DFT results

Formula & Space group & Method & Energy of formation [eV/atom] \\
\hline
HfAuCuIn & F-43m & RPA@r2SCAN & -0.3 \\